The (010) surface of SnSiO4 (Cmmm) (6.4 Å film) was studied in PW91, where its IP equals 7.5 eV.